- GdO$_{6}$Y$_{3}$ [C2]: r2SCAN meta-GGA n(O 2p) per atom summed over filled states 4.9, mean energy of the filled oxygen 2p states measured from the valence band edge -1.47 eV
- CdF$_{5}$Rh [C2/c]: r2SCAN meta-GGA n(Cd 4d) per atom summed over filled states 9.9, mean energy of the filled cadmium 4d states measured from the valence band edge -6.99 eV, n(Rh 4d) per atom summed over filled states 7.0, mean energy of the filled rhodium 4d states measured from the valence band edge -2.03 eV, n(F 2p) per atom summed over filled states 5.6, mean energy of the filled fluorine 2p states measured from the valence band edge -4.43 eV
- La2MgAg3Ga4 [P-4m2]: r2SCAN meta-GGA n(Ga 4s) per atom summed over filled states 1.3, centre of gravity of the occupied Ga 4s states with respect to the Fermi energy -6.21 eV, n(Ga 4p) per atom summed over filled states 2.5, centre of gravity of the occupied Ga 4p states with respect to the Fermi energy -2.15 eV
- AlGeN$_{2}$Sc$_{4}$ [P$\bar{6}$m2]: r2SCAN meta-GGA n(Ge 4p) per atom summed over filled states 3.0, centre of gravity of the occupied Ge 4p states with respect to the Fermi energy -2.59 eV, n(N 2p) per atom summed over filled states 4.2, centre of gravity of the occupied N 2p states with respect to the Fermi energy -4.13 eV
- Al$_{10}$Ir$_{2}$Sr [Cmcm]: r2SCAN meta-GGA n(Ir 5d) per atom summed over filled states 8.2, centre of gravity of the occupied Ir 5d states with respect to the Fermi energy -3.91 eV, n(Al 3p) per atom summed over filled states 2.2, centre of gravity of the occupied Al 3p states with respect to the Fermi energy -4.31 eV
- ScRu2Si2 [I4/mmm]: r2SCAN meta-GGA n(Sc 3d) per atom summed over filled states 1.6, centre of gravity of the occupied Sc 3d states with respect to the Fermi energy -2.10 eV, n(Ru 4d) per atom summed over filled states 7.6, centre of gravity of the occupied Ru 4d states with respect to the Fermi energy -2.54 eV, n(Si 3p) per atom summed over filled states 2.8, centre of gravity of the occupied Si 3p states with respect to the Fermi energy -3.71 eV
- CaCo2Ga9 [P6/mmm]: r2SCAN meta-GGA n(Co 3d) per atom summed over filled states 8.0, centre of gravity of the occupied Co 3d states with respect to the Fermi energy -2.20 eV, n(Ga 4s) per atom summed over filled states 1.1, centre of gravity of the occupied Ga 4s states with respect to the Fermi energy -6.64 eV, n(Ga 4p) per atom summed over filled states 2.2, centre of gravity of the occupied Ga 4p states with respect to the Fermi energy -4.12 eV
- AsBa$_{2}$InPd$_{6}$ [R$\bar{3}$m]: r2SCAN meta-GGA n(In 5p) per atom summed over filled states 2.3, centre of gravity of the occupied In 5p states with respect to the Fermi energy -2.30 eV, n(As 4s) per atom summed over filled states 1.5, centre of gravity of the occupied As 4s states with respect to the Fermi energy -11.92 eV, n(As 4p) per atom summed over filled states 3.8, centre of gravity of the occupied As 4p states with respect to the Fermi energy -3.66 eV
- Cs3Ag2PbF9 [P-3m1]: r2SCAN meta-GGA n(Cs 5p) per atom summed over filled states 5.9, centre of gravity of the occupied Cs 5p states with respect to the Fermi energy -7.06 eV, n(Ag 4d) per atom summed over filled states 9.5, centre of gravity of the occupied Ag 4d states with respect to the Fermi energy -2.51 eV, n(Pb 6s) per atom summed over filled states 1.5, centre of gravity of the occupied Pb 6s states with respect to the Fermi energy -6.05 eV
- GaIn$_{6}$Sn [P$\bar{1}$]: r2SCAN meta-GGA n(Ga 4p) per atom summed over filled states 1.8, centre of gravity of the occupied Ga 4p states with respect to the Fermi energy -3.25 eV, n(Sn 5s) per atom summed over filled states 1.5, centre of gravity of the occupied Sn 5s states with respect to the Fermi energy -6.64 eV, n(Sn 5p) per atom summed over filled states 2.4, centre of gravity of the occupied Sn 5p states with respect to the Fermi energy -2.81 eV
- AlRu$_{2}$Ti [P4/mmm]: r2SCAN meta-GGA n(Ru 4d) per atom summed over filled states 7.5, centre of gravity of the occupied Ru 4d states with respect to the Fermi energy -2.29 eV, n(Ti 3d) per atom summed over filled states 2.7, centre of gravity of the occupied Ti 3d states with respect to the Fermi energy -2.40 eV, n(Al 3p) per atom summed over filled states 2.2, centre of gravity of the occupied Al 3p states with respect to the Fermi energy -3.21 eV
- AlCu$_{2}$LaSi [P4/nmm]: r2SCAN meta-GGA n(La 5d) per atom summed over filled states 2.4, centre of gravity of the occupied La 5d states with respect to the Fermi energy -2.39 eV, n(La 4f) per atom summed over filled states 0.2, centre of gravity of the occupied La 4f states with respect to the Fermi energy -1.90 eV, n(Cu 3d) per atom summed over filled states 9.7, centre of gravity of the occupied Cu 3d states with respect to the Fermi energy -3.44 eV